{"formula": "Ga3CuLa", "sg": "No. 107", "xc": "DFT-r2SCAN", "remark": "without LO-TO splitting", "highest zone-center phonon frequency [cm⁻¹]": 221}
{"formula": "CdCu2GeTeS3", "sg": "No. 8", "case": "electrons in the conduction band", "xc": "HSE06 + spin-orbit coupling", "highest power factor over relaxation time (300 K) [×10¹⁰ W/(m K² s)]": 2.2, "highest power factor over relaxation time (600 K) [×10¹⁰ W/(m K² s)]": 8.9, "highest power factor over relaxation time (900 K) [×10¹⁰ W/(m K² s)]": 18}
{"formula": "Ca2TeO5", "sg": "No. 15", "case": "temperature: 300 K", "xc": "DFT-r2SCAN", "frequency below which heat is carried in 100 nm grains (50%) [cm-1]": 90, "frequency below which heat is carried in 100 nm grains (90%) [cm-1]": 313}
{"formula": "NaCl-type CeO", "xc": "DFT-r2SCAN", "net magnetic moment [μB per atom]": 0.00}